Calculated properties

## Ba2ScS3 (space group C2/m)
r2SCAN+rVV10 results
ΔH_f: -2.22 eV/atom

## Al10Zn2HgCa3Te20 (space group P1, #1)
r²SCAN results
G: 17 GPa
modulus of elasticity: 42 GPa

## Al2CdB3 (space group P-3m1, #164)
r²SCAN results
magnetic moment: 0.00 Bohr magnetons per atom

## Zr32O9N27 (space group R-3m)
r²SCAN results
average volume per atom: 12.2 Å³/atom

## LiMg7Hg7TcSe8S8 (space group Pm)
r2SCAN+rVV10 results
crystallographic density D_x: 5.30 g/cm3
decomposition energy ΔE_d (compound minus competing phases): 161 meV per atom
cohesive energy: 3.08 eV/atom

## Ca4Ge2S3 (space group P63/mmc, #194), neutral S monovacancy, μ_S at the S-rich limit
r2SCAN+rVV10 results
ΔE_f: 5.39 eV

## Rh3La4 (space group I-43d, #220)
r2SCAN+rVV10 results
ΔH_f: -0.71 eV/atom

## MgNiSb2O7 (space group P-1), (011) surface, on: cation
r2SCAN+U results
CO adsorption energy (ΔE_ads) at a cationic metal or metalloid center: -0.66 eV
H2O adsorption energy (ΔE_ads) at a cationic metal or metalloid center: -1.51 eV
adsorption energy difference (CO minus H2O) at a metal or metalloid cation site: 0.85 eV

## double perovskite UZnBa2O6, (2 1 0) surface plane
r²SCAN results
E_surf: 0.92 J/m^2

## HgMgS2 (space group I-42d, #122)
r2SCAN+rVV10 results
G: 17 GPa
modulus of elasticity: 46 GPa

## Sc6Ba5O14 (space group Cmc21, #36)
r²SCAN results
B_0: 63 GPa

## Y2CaO4 (space group Fd-3m, #227)
r²SCAN results
crystallographic density D_x: 4.23 g/cm3
decomposition energy ΔE_d (compound minus competing phases): 57 meV per atom
cohesive energy: 6.73 eV/atom

## PZT 25/75 (space group I4mm, #107)
r2SCANh results
magnetic moment: 0.00 Bohr magnetons per atom

## scandium digermanide (space group Cmcm, #63), (1 5 1) surface plane
r²SCAN results
WF: 3.64 eV

## TiSc3C2 (space group R-3m, #166)
r²SCAN results
B_0: 99 GPa

## Ba16AcCu7TaTe7O48 (space group P4/m)
r2SCAN+U results
maximum magnetic moment on an individual atom: 0.73 μB
magnetisation μ_0M: 0.00 T
energy by which FM order is favored over the best competing order: -13 meV per magnetic atom

## Mg8La (space group I4/mmm, #139), (2 1 1) surface plane
r²SCAN results
WF: 3.44 eV

## Y4CaSb4Te (space group I4/mmm, #139)
PBEsol results
crystallographic density D_x: 5.78 g/cm3
decomposition energy ΔE_d (compound minus competing phases): 22 meV per atom
density of states at the Fermi level: 0.13 per eV per atom

## Hf5RbN6 (space group P-3m1, #164)
r²SCAN results
surface energy of the most stable facet and termination: 0.31 J/m^2
work function of the most stable termination of the lowest-energy surface: 2.52 eV

## AgSi2P3 (space group Cc)
r²SCAN results
calculated bandgap energy: 0.45 eV

## SbAs3Te6 (space group P21/m, #11)
r2SCAN+rVV10 results
average volume per atom: 31.3 Å³/atom

## Cs2BaCaH6 (space group Fm-3m)
r²SCAN results
magnetic moment: 0.00 Bohr magnetons per atom

## SrNaHO (space group Amm2, #38)
r²SCAN results
self-trapping energy E_ST of a hole: 0.67 eV
depth of the in-gap state of the self-trapped hole: 1.73 eV

## PbFe7(SO4)8(OH)7·H2O (space group P1, #1), elements: metals
r2SCAN+U+rVV10 results
minimum anti-site pair energy: 0.46 eV

## CoCu2La2Sr2O10 (space group I4/mmm, #139)
r²SCAN results
remark: the magnetic order is undecided
magnetic moment: 0.13 Bohr magnetons per atom

## Co2ScP2 (space group I4/mmm, #139), (1 0 3) surface plane
r²SCAN results
E_surf: 1.44 J/m^2

## CdCu4Tm (space group F-43m, #216)
r²SCAN results
remark: 4f moments left out
magnetic moment: 0.00 Bohr magnetons per atom

## CuNbO3 (space group C2/m), (110) surface
band alignment (HSE06, as a correction to r2SCAN+rVV10) results
lower of the HSE06 electron and hole injection barriers from InP: -0.69 eV
HSE06 valence band offset (hole barrier) from InP at the most stable surface: 1.52 eV
HSE06 conduction band offset relative to InP for the most stable surface: -0.69 eV

## Al2Ni3Si3 (space group R3m, #160)
r²SCAN results
B_0: 163 GPa

## Ru5WTi2B2 (space group P4/mbm, #127)
r²SCAN results
magnetic moment: 0.00 Bohr magnetons per atom

## Bi2NiSrBa4 (space group Pbam, #55)
r2SCAN+rVV10 results
remark: the magnetic order is undecided
magnetic moment: 0.11 Bohr magnetons per atom

## Sn3Pt2Co (space group P63/mmc, #194), (10-10) surface plane
the study of a molecule's splitting in DFT (RPBE, on a path from the gas that only a learned potential relaxed) results
remark: on (10−10)
dissociative adsorption barrier of gas-phase O2 (RPBE): 0.00 eV